First-principles data

Calculations on Rh on Hf's site in monoclinic HfO2 [P21/c] (net spin 0 μB at charge -1 and 1 μB at charge -2) with HISS (remark: the host also self-traps holes; such values missed their lab check) yield a vertical emission energy if radiative (hole capture at charge -2) of 3.11 eV and a vertical photoionization energy (hole release from charge -1) of 6.11 eV.
Calculations on a substitutional Ir impurity at the Si site (Ir(Si)) in quartz (SiO₂) [P3₂21] (total magnetic moment 1 μB for q = +2 and 0 μB for q = +1) with HSE06 (remark: such energies were too low in their lab check) yield a vertical emission energy if radiative (electron capture at charge +2) of 6.51 eV and a vertical photoionization energy (hole release from charge +2) of 1.31 eV.
Calculations on interstitial C in beta-Si3N4 [P63/m] (net spin 0 μB at charge +4 and 1 μB at charge +3) with HSE06 (remark: an unsure charge correction; such energies were too low in their lab check) yield a vertical emission energy if radiative (electron capture at charge +4) of 4.45 eV and a vertical photoionization energy (hole release from charge +4) of 1.31 eV.
With HSE06, we obtain for the Te–Au complex (Te(Si)–Au(Si)) in Si (total magnetic moment 2 μB for q = +1 and 1 μB for q = 0) (remark: the spin is unsure; such energies were too low in their lab check) a vertical emission energy if radiative (electron capture at charge +1) of 0.52 eV, a vertical photoionization energy (electron release from charge 0) of 0.84 eV, a vertical emission energy if radiative (hole capture at charge 0) of 0.30 eV and a vertical photoionization energy (hole release from charge +1) of 0.62 eV.
Calculations on Ni on Ga's site in wurtzite GaN [P63mc] (net spin 3 μB at charge 0 and 2 μB at charge -1) with DD-r²SCAN (remark: such values missed their lab check) yield a vertical emission energy if radiative (electron capture at charge 0) of 1.32 eV, a vertical photoionization energy (electron release from charge -1) of 2.45 eV, a vertical emission energy if radiative (hole capture at charge -1) of 1.24 eV and a vertical photoionization energy (hole release from charge 0) of 2.37 eV.
With HSE06, we obtain for the vacancy–B complex (V(Si)–B(Si)) in 4H-SiC (at two h-type Si lattice sites, spin moment 2 μB in the -1 charge state and 3 μB in the -2 charge state, the -1 state being metastable rather than the lowest-energy form) (remark: may be a broken-symmetry spin state; the spin is unsure; the pair isn't bound at some charges; such energies were too low in their lab check) a vertical emission energy if radiative (electron capture at charge -1) of 1.15 eV, a vertical photoionization energy (electron release from charge -2) of 1.61 eV, a vertical emission energy if radiative (hole capture at charge -2) of 1.53 eV and a vertical photoionization energy (hole release from charge -1) of 1.99 eV.